{"formula": "ordered Cd0.5Zn0.5S", "sg": "R3m", "xc": "WC", "energy relative to the P3m1 phase [meV per atom]": -0.74}
{"formula": "LiAlO2", "sg": "R3m", "xc": "SevenNet-0 (machine-learned potential)", "energy relative to the P3m1 phase [meV per atom]": -132.2}
{"formula": "SiC", "sg": "P-6m2", "xc": "LAK", "remark": "doubtful: it includes the strain energy of another functional's geometry", "energy relative to the P3m1 phase [meV per atom]": 1565}
{"formula": "ordered Mg0.75Zn0.25O", "sg": "P4/mmm", "xc": "DFT (PBEsol)", "remark": "doubtful: it includes the strain energy of another functional's geometry", "energy relative to the P3m1 phase [meV per atom]": -75.35}
{"formula": "15R-ZnS", "sg": "R3m", "xc": "Stillinger-Weber (force field)", "energy relative to the P3m1 phase [meV per atom]": -0.01}
{"formula": "Y3ScO6", "sg": "R-3", "xc": "DFT (r2SCAN)", "energy relative to the P3m1 phase [meV per atom]": -104.3}
{"formula": "LiSbS2", "sg": "P4/mmm", "xc": "MACE-MPA-0 (machine-learned potential)", "energy relative to the P3m1 phase [meV per atom]": -48.18}
{"formula": "2H-CuAlO2", "sg": "P63/mmc", "xc": "DFT (r2SCAN)", "energy relative to the P3m1 phase [meV per atom]": -486.3}
{"formula": "B2 TiCu", "case": "starting model isostructural with CsCl", "xc": "AM05", "remark": "doubtful: it includes the strain energy of another functional's geometry", "energy relative to the P3m1 phase [meV per atom]": -118.8}
{"formula": "ordered CdSe0.5Te0.5", "sg": "R3m", "xc": "DFT (PBE)", "energy relative to the P3m1 phase [meV per atom]": -1.09}
{"formula": "ordered In0.5Sc0.5N", "sg": "I-42d", "xc": "DFT (PBE)", "remark": "doubtful: it includes the strain energy of another functional's geometry", "energy relative to the P3m1 phase [meV per atom]": 23.73}
{"formula": "B1 GeC", "xc": "WC", "remark": "doubtful: it includes the strain energy of another functional's geometry", "energy relative to the P3m1 phase [meV per atom]": 800.7}
{"formula": "orthorhombic LaScO3", "sg": "Pnma", "xc": "DFT (PBE)", "energy relative to the P3m1 phase [meV per atom]": -196.8}
{"formula": "ReRu", "sg": "Pm-3m", "xc": "RPBE", "remark": "doubtful: it includes the strain energy of another functional's geometry", "energy relative to the P3m1 phase [meV per atom]": 604.8}
{"formula": "wurtzite Si0.5Ge0.5", "sg": "P63mc", "xc": "PET-OMat-S (machine-learned potential)", "energy relative to the P3m1 phase [meV per atom]": 7.77}
{"formula": "zincblende Sn0.5Ge0.5", "xc": "DFT (PBEsol)", "energy relative to the P3m1 phase [meV per atom]": -46.37}